single hydrogen atom on a suspended single-layer 1H-WSe₂ membrane with one selenium atom missing from its upper side, relaxed site after arrival from above / RPBE-D3(0) on r2SCAN+rVV10 geometries / net spin magnetisation 1 Bohr magnetons
SiO2 on Si0.75Ge0.25(001) strained to Si, Si dangling bond (backed by two Si and one Ge, a centre of the Pb family) with added O near the interface, 0.9 Å into the Si0.75Ge0.25 from interface 1 / DFT-HSE06 (remark: one site in one model; the passivant also bonds to other atoms) / net spin magnetic moment in charge state +1 0.00 Bohr magnetons / shortest bond distance from the O atom, to a neighbouring Si, charge state +1 1.630 angstrom / intrinsic atomic orbital charge, O atom, q = +1 -0.87 e
an N dangling bond (backed by three Ga) with added F near the interface of SiO2 on the polar faces of GaN, 1.1 Å into the GaN from interface 2, the N face, (000-1), of GaN against SiO2 / DFT-HSE06 (remark: one site in one model) / net spin magnetic moment in charge state 0 0.00 Bohr magnetons / shortest bond distance from the F atom, to a neighbouring N, charge state 0 1.422 angstrom / intrinsic atomic orbital charge, F atom, q = 0 -0.18 e
boron replacing a dangling-bond carbon atom back-bonded to three silicon atoms close to the interface of SiO₂ with the polar surfaces of 4H-SiC, d = 1.0 Å into 4H-SiC, interface 2: SiO₂/C-face 4H-SiC(0001̄) / DFT-HSE06 (remark: one site in one model) / net spin magnetic moment in charge state +1 1 Bohr magnetons / shortest bond distance from the B atom, to a neighbouring Si, charge state +1 1.927 angstrom / intrinsic atomic orbital charge, B atom, q = +1 -0.45 e / Hirshfeld spin moment of the B atom carrying the most spin, charge state +1 0.17 Bohr magnetons
interstitial O near the interface of HfO2 on Ge(001), 7.2 Å into the Ge from interface 2, the lower (001) face of Ge against HfO2, bonded to 2 Ge at charge 0 / DFT-HSE06 (remark: one site in one model) / net spin magnetic moment in charge state 0 0.00 Bohr magnetons / shortest bond distance from the O atom, to a neighbouring Ge, charge state 0 1.769 angstrom / intrinsic atomic orbital charge, O atom, q = 0 -0.83 e
O vacancy with added H and OH near the interface of HfO2/SiO2 on Si(001), 0.1 Å into amorphous SiO₂ from interface 1, the upper Si(001) face against SiO₂ / DFT-HSE06 (remark: one site in one model) / net spin magnetic moment in charge state +1 1 Bohr magnetons / Hirshfeld spin moment of the Si atom carrying the most spin, charge state +1 0.43 Bohr magnetons
O vacancy whose neighbors include 2 N in place of 2 O, near the interface of a-HfO₂ on a-SiO₂, in the amorphous HfO₂, 0.3 Å away from interface 1 / DFT-HSE06 (remark: one site in one model) / net spin magnetic moment in charge state +1 1 Bohr magnetons / Hirshfeld spin moment of the N atom carrying the most spin, charge state +1 0.71 Bohr magnetons
V_Ga near the HfO₂/GaN(0001) interface, GaN (0001) Ga-face against HfO₂, interface 1, 6.1 Å into GaN, site bonded to 4 N / DFT-HSE06 (remark: one site in one model) / net spin magnetic moment in charge state -2 1 Bohr magnetons / shortest N-N distance across the vacancy in charge state -2 3.48 angstrom / Hirshfeld spin moment of the N atom carrying the most spin, charge state -2 0.74 Bohr magnetons
complex of hydrogen with silicon-site nitrogen close to where Si₃N₄ meets (001)-oriented Si, depth in Si = 4.3 Å, relative to interface 1 / DFT-HSE06 (remark: one site in one model; the passivant doesn't stay bonded at the defect) / net spin magnetic moment in charge state 0 0.00 Bohr magnetons
one HF molecule on free-standing graphene with a four-atom hole (one C and its three neighbours), in its physisorption well / rev-vdW-DF2 on r2SCAN+rVV10 geometries / net spin magnetisation 0.00 Bohr magnetons
gallium vacancy near the interface of Si₃N₄ with the two polar faces of Al₀.₂₅Ga₀.₇₅N, d = 0.7 Å from interface 1 on the Al₀.₂₅Ga₀.₇₅N side, metal-polar Al₀.₂₅Ga₀.₇₅N (0001) contacting Si₃N₄, 4×N coordination / DFT-HSE06 (remark: one site in one model) / net spin magnetic moment in charge state +4 1 Bohr magnetons / shortest N-N distance across the vacancy in charge state +4 1.28 angstrom / Hirshfeld spin moment of the N atom carrying the most spin, charge state +4 0.75 Bohr magnetons
Mo vacancy (V_Mo) close to the interface between amorphous HfO₂ and the underlying monolayer MoS₂, distance 3.0 Å from interface 1 into the MoS₂ monolayer, site bonded to 6 S atoms / HSE06+D3(BJ) (remark: one site in one model) / net spin magnetic moment in charge state +2 0.00 Bohr magnetons / shortest S-S distance across the vacancy in charge state +2 2.08 angstrom
one Cl atom on free-standing monolayer 1H-WSe2 with two Se vacancies, one in each face and as close as they can be, at the transition state for passing through / RPBE-D3(0) on r2SCAN+rVV10 geometries (remark: bonds of the sheet break open) / net spin magnetisation 1 Bohr magnetons
Ti on Si's site with added H near the interface of Si4O5N2 on Si(001), 3.1 Å into the Si from interface 1 / DFT-HSE06 (remark: one site in one model) / net spin magnetic moment in charge state -1 0.00 Bohr magnetons
As dangling bond (backed by one Al, one Ga and one In) with added Br near the interface of Al₂O₃ on As-terminated In₀.₅Ga₀.₅As(001), within In₀.₅Ga₀.₅As at 0.8 Å from interface 2, formed by Al₂O₃ and the lower In₀.₅Ga₀.₅As(001) surface terminated by arsenic / DFT-HSE06 (remark: one site in one model; the passivant doesn't stay bonded at the defect; the defect moves or rebonds away from this site) / net spin magnetic moment in charge state -2 0.00 Bohr magnetons / shortest bond distance from the Br atom, to a neighbouring Al, charge state -2 2.501 angstrom / intrinsic atomic orbital charge, Br atom, q = -2 -0.13 e
oxygen vacancy with incorporated selenium near the interface between amorphous SiO₂ and the amorphous InGaZnO₄ beneath it, in the amorphous InGaZnO₄, 0.8 Å away from interface 1 / DFT-HSE06 (remark: one site in one model) / net spin magnetic moment in charge state +3 1 Bohr magnetons / shortest bond distance from the Se atom, to a neighbouring O, charge state +3 1.744 angstrom / intrinsic atomic orbital charge, Se atom, q = +3 0.66 e / Hirshfeld spin moment of the Se atom carrying the most spin, charge state +3 0.62 Bohr magnetons
one O2 molecule on free-standing monolayer 1H-MoS2 with one Mo vacancy, physisorbed / HSE06-D3(BJ) on r2SCAN+rVV10 geometries (remark: the molecule can also react with the sheet) / net spin magnetisation 2 Bohr magnetons / calculated band gap at Γ for a periodic sheet of 80 atoms 0.90 eV
one F atom on free-standing graphene with an O-substituted divacancy (4 rim atoms replaced), translocation transition state / HSE06-D3(BJ) on r2SCAN+rVV10 geometries (remark: the spin state depends on the k-mesh) / net spin magnetisation 1 Bohr magnetons
nitrogen dangling bond with two Si neighbours and one Ga neighbour plus an added F atom, near the interface of Si₃N₄ grown on the polar faces of GaN, depth 1.3 Å in a-Si₃N₄ from interface 1 with the Ga face (0001) of GaN / DFT-HSE06 (remark: one site in one model; the passivant doesn't stay bonded at the defect; the defect moves or rebonds away from this site) / net spin magnetic moment in charge state -2 0.00 Bohr magnetons / shortest bond distance from the F atom, to a neighbouring Ga, charge state -2 1.973 angstrom / intrinsic atomic orbital charge, F atom, q = -2 -0.51 e